{"formula": "RuPSe", "sg": "P21/c, No. 14", "case": "interstitial H", "xc": "r2SCAN, against HSE06's band edges", "depth of the donor charge transition level from the CBM [eV]": 0.39, "acceptor level above the VBM [eV]": 1.64, "deepest defect energy level (above the VBM or below the CBM, whichever is closer) [eV]": 0.39, "H⁺ interstitial formation energy at the valence band edge [eV]": 0.61}
{"formula": "ilmenite-type NaNbO3", "case": "interstitial H", "xc": "r2SCAN, against HSE06's band edges", "depth of the donor charge transition level from the CBM [eV]": 1.46, "acceptor level above the VBM [eV]": 4.37, "deepest defect energy level (above the VBM or below the CBM, whichever is closer) [eV]": 1.46, "formation energy of H_i⁺ at the VBM relative to H2 gas [eV]": -2.43}
{"formula": "Be2GaPN4", "sg": "Pmn21, No. 31", "case": "interstitial Na", "xc": "r2SCAN, against HSE06's band edges", "depth of the donor charge transition level from the CBM [eV]": 1.18, "deepest defect energy level (above the VBM or below the CBM, whichever is closer) [eV]": 1.18, "acceptor level above the VBM [eV]": 5.04}
{"formula": "Ca3Ge7Si5O27", "sg": "P1, No. 1", "case": "Cr substituting for Ge", "xc": "r2SCAN, against HSE06's band edges", "depth of the donor charge transition level from the CBM [eV]": 3.40, "acceptor level above the VBM [eV]": 3.20, "deepest defect energy level (above the VBM or below the CBM, whichever is closer) [eV]": 2.28}
{"formula": "GaAl5Sb2As4", "sg": "P-4m2, No. 115", "case": "interstitial H", "xc": "r2SCAN+rVV10, against HSE06's band edges", "depth of the donor charge transition level from the CBM [eV]": 1.03, "acceptor level above the VBM [eV]": 0.38, "deepest defect energy level (above the VBM or below the CBM, whichever is closer) [eV]": 0.38, "H⁺ interstitial formation energy at the valence band edge [eV]": 1.46}
{"formula": "CuGaSnSeS3", "sg": "Pc, No. 7", "case": "P substituting for S", "xc": "r2SCAN, against HSE06's band edges", "depth of the donor charge transition level from the CBM [eV]": 1.52, "deepest defect energy level (above the VBM or below the CBM, whichever is closer) [eV]": 0.88, "acceptor level above the VBM [eV]": 1.04}
{"formula": "Ba2CaH6", "sg": "Pnma", "case": "Cs on Ba's site", "xc": "r2SCAN+rVV10, against HSE06's band edges", "depth of the donor charge transition level from the CBM [eV]": 1.75, "acceptor level above the VBM [eV]": 1.80, "deepest defect energy level (above the VBM or below the CBM, whichever is closer) [eV]": 1.75}
{"formula": "La2Pd2O7", "sg": "Fd-3m", "case": "N on O's site", "xc": "r2SCAN, against HSE06's band edges", "depth of the donor charge transition level from the CBM [eV]": 1.09, "deepest defect energy level (above the VBM or below the CBM, whichever is closer) [eV]": 0.96}
{"formula": "HfB2O5", "sg": "P21/c", "case": "interstitial Cu", "xc": "r2SCAN, against HSE06's band edges", "depth of the donor charge transition level from the CBM [eV]": 0.03, "deepest defect energy level (above the VBM or below the CBM, whichever is closer) [eV]": 3.01}
{"formula": "B24SbAs23", "sg": "P31m, No. 157", "case": "interstitial H", "xc": "r2SCAN+rVV10, against HSE06's band edges", "depth of the donor charge transition level from the CBM [eV]": 1.50, "acceptor level above the VBM [eV]": 0.62, "deepest defect energy level (above the VBM or below the CBM, whichever is closer) [eV]": 0.62, "H⁺ interstitial formation energy at the valence band edge [eV]": 2.59}
{"formula": "KNaCdTe2", "sg": "Cmc21, No. 36", "case": "interstitial H", "xc": "r2SCAN+rVV10, against HSE06's band edges", "depth of the donor charge transition level from the CBM [eV]": 0.88, "acceptor level above the VBM [eV]": 1.22, "deepest defect energy level (above the VBM or below the CBM, whichever is closer) [eV]": 0.88, "formation energy of H_i⁺ at the VBM relative to H2 gas [eV]": 0.78}
{"formula": "Lu3Al5O12", "sg": "Ia-3d, No. 230", "case": "interstitial K", "xc": "r2SCAN, against HSE06's band edges", "depth of the donor charge transition level from the CBM [eV]": 0.85, "deepest defect energy level (above the VBM or below the CBM, whichever is closer) [eV]": 0.85}
{"formula": "Hf5CO8", "sg": "P-3m1, No. 164", "case": "interstitial H", "xc": "r2SCAN, against HSE06's band edges", "depth of the donor charge transition level from the CBM [eV]": 0.81, "acceptor level above the VBM [eV]": 1.55, "deepest defect energy level (above the VBM or below the CBM, whichever is closer) [eV]": 0.81, "H⁺ interstitial formation energy at the valence band edge [eV]": -0.22}
{"formula": "tetrarooseveltite (BiAsO4)", "case": "interstitial Cl", "xc": "r2SCAN, against HSE06's band edges", "depth of the donor charge transition level from the CBM [eV]": 2.57, "acceptor level above the VBM [eV]": 1.81, "deepest defect energy level (above the VBM or below the CBM, whichever is closer) [eV]": 1.81}
{"formula": "HgZnBe2Te4", "sg": "I-4, No. 82", "case": "interstitial H", "xc": "r2SCAN+rVV10, against HSE06's band edges", "depth of the donor charge transition level from the CBM [eV]": 1.20, "acceptor level above the VBM [eV]": 0.93, "deepest defect energy level (above the VBM or below the CBM, whichever is closer) [eV]": 0.93, "H⁺ interstitial formation energy at the valence band edge [eV]": 1.20}
{"formula": "BaLaH2OCl", "sg": "P4/nmm, No. 129", "case": "K substituting for Ba", "xc": "r2SCAN+rVV10, against HSE06's band edges", "depth of the donor charge transition level from the CBM [eV]": 2.04, "acceptor level above the VBM [eV]": 2.13, "deepest defect energy level (above the VBM or below the CBM, whichever is closer) [eV]": 2.04}
{"formula": "Te4S5", "sg": "C2, No. 5", "case": "interstitial H", "xc": "r2SCAN+rVV10, against HSE06's band edges", "depth of the donor charge transition level from the CBM [eV]": 0.63, "acceptor level above the VBM [eV]": 0.68, "deepest defect energy level (above the VBM or below the CBM, whichever is closer) [eV]": 0.63, "H⁺ interstitial formation energy at the valence band edge [eV]": 0.73}
{"formula": "chalcopyrite CuGaS2", "case": "Ni substituting for Cu", "xc": "r2SCAN, against HSE06's band edges", "depth of the donor charge transition level from the CBM [eV]": 1.48, "deepest defect energy level (above the VBM or below the CBM, whichever is closer) [eV]": 0.66, "acceptor level above the VBM [eV]": 1.77, "classical barrier for nonradiative carrier capture [eV]": 2.67, "photon energy at the acceptor emission maximum [eV]": 1.32}
{"formula": "orthorhombic perovskite ScAlO3", "case": "interstitial H", "xc": "r2SCAN, against HSE06's band edges", "depth of the donor charge transition level from the CBM [eV]": 1.84, "acceptor level above the VBM [eV]": 4.73, "deepest defect energy level (above the VBM or below the CBM, whichever is closer) [eV]": 1.84, "formation energy of H_i⁺ at the VBM relative to H2 gas [eV]": -1.36}
{"formula": "K3Na2In4I9", "sg": "I4/mmm, No. 139", "case": "interstitial H", "xc": "r2SCAN+rVV10, against HSE06's band edges", "depth of the donor charge transition level from the CBM [eV]": 1.49, "acceptor level above the VBM [eV]": 0.39, "deepest defect energy level (above the VBM or below the CBM, whichever is closer) [eV]": 0.39, "H⁺ interstitial formation energy at the valence band edge [eV]": 1.59}
{"formula": "CuHgTeBr", "sg": "Pmma, No. 51", "case": "interstitial H", "xc": "r2SCAN, against HSE06's band edges", "depth of the donor charge transition level from the CBM [eV]": 0.52, "acceptor level above the VBM [eV]": 0.81, "deepest defect energy level (above the VBM or below the CBM, whichever is closer) [eV]": 0.52, "formation energy of H_i⁺ at the VBM relative to H2 gas [eV]": 0.56}
{"formula": "Sr2BiInO6", "sg": "P21/c, No. 14", "case": "Na substituting for Sr", "xc": "r2SCAN, against HSE06's band edges", "depth of the donor charge transition level from the CBM [eV]": 1.48, "acceptor level above the VBM [eV]": 0.72, "deepest defect energy level (above the VBM or below the CBM, whichever is closer) [eV]": 0.72}
{"formula": "high-pressure clinoenstatite (MgSiO3)", "sg": "C2/c, No. 15", "case": "interstitial Cl", "xc": "r2SCAN, against HSE06's band edges", "depth of the donor charge transition level from the CBM [eV]": 4.01, "acceptor level above the VBM [eV]": 2.63, "deepest defect energy level (above the VBM or below the CBM, whichever is closer) [eV]": 2.63}
{"formula": "InI", "sg": "Fm-3m, No. 225", "case": "interstitial H", "xc": "r2SCAN, against HSE06's band edges", "depth of the donor charge transition level from the CBM [eV]": 1.20, "acceptor level above the VBM [eV]": 0.53, "deepest defect energy level (above the VBM or below the CBM, whichever is closer) [eV]": 0.53, "H⁺ interstitial formation energy at the valence band edge [eV]": 1.19}
{"formula": "Mg2PtO4", "sg": "I-42d", "case": "O vacancy", "xc": "r2SCAN, against HSE06's band edges", "depth of the donor charge transition level from the CBM [eV]": 2.44, "deepest defect energy level (above the VBM or below the CBM, whichever is closer) [eV]": 1.36}
{"formula": "Mg31Zn8RuO40", "sg": "P4/mmm, No. 123", "case": "interstitial H", "xc": "r2SCAN, against HSE06's band edges", "depth of the donor charge transition level from the CBM [eV]": 1.04, "acceptor level above the VBM [eV]": 1.84, "deepest defect energy level (above the VBM or below the CBM, whichever is closer) [eV]": 1.04, "H⁺ interstitial formation energy at the valence band edge [eV]": 1.80}
{"formula": "Bi2Si2O7", "sg": "C2/m, No. 12", "case": "interstitial H", "xc": "r2SCAN, against HSE06's band edges", "depth of the donor charge transition level from the CBM [eV]": 0.86, "deepest defect energy level (above the VBM or below the CBM, whichever is closer) [eV]": 0.86, "acceptor level above the VBM [eV]": 2.62, "formation energy of H_i⁺ at the VBM relative to H2 gas [eV]": -1.52}
{"formula": "ordered ZnTe0.5Se0.5", "sg": "I-42d, No. 122", "case": "interstitial H", "xc": "r2SCAN, against HSE06's band edges", "depth of the donor charge transition level from the CBM [eV]": 0.97, "acceptor level above the VBM [eV]": 1.24, "deepest defect energy level (above the VBM or below the CBM, whichever is closer) [eV]": 0.97, "H⁺ interstitial formation energy at the valence band edge [eV]": 1.03}
{"formula": "AgSbS2", "sg": "Pnma, No. 62", "case": "Pd substituting for Ag", "xc": "r2SCAN+rVV10, against HSE06's band edges", "depth of the donor charge transition level from the CBM [eV]": 1.07, "acceptor level above the VBM [eV]": 0.76, "deepest defect energy level (above the VBM or below the CBM, whichever is closer) [eV]": 0.44, "photon energy at the acceptor emission maximum [eV]": 0.51, "classical barrier for nonradiative carrier capture [eV]": 0.26}
{"formula": "PbBr2", "sg": "Pca21, No. 29", "case": "Se substituting for Br", "xc": "r2SCAN, against HSE06's band edges", "depth of the donor charge transition level from the CBM [eV]": 2.35, "depth of the impurity acceptor level above the top of the valence band [eV]": 1.10, "deepest defect energy level (above the VBM or below the CBM, whichever is closer) [eV]": 1.10}
{"formula": "Sc2TeI4", "sg": "C2/m, No. 12", "case": "interstitial H", "xc": "r2SCAN+rVV10, against HSE06's band edges", "depth of the donor charge transition level from the CBM [eV]": 0.67, "acceptor level above the VBM [eV]": 1.24, "deepest defect energy level (above the VBM or below the CBM, whichever is closer) [eV]": 0.67, "H⁺ interstitial formation energy at the valence band edge [eV]": 0.37}
{"formula": "orthorhombic LaGaO3", "sg": "Pnma, No. 62", "case": "interstitial Na", "xc": "r2SCAN, against HSE06's band edges", "depth of the donor charge transition level from the CBM [eV]": 0.50, "deepest defect energy level (above the VBM or below the CBM, whichever is closer) [eV]": 0.50}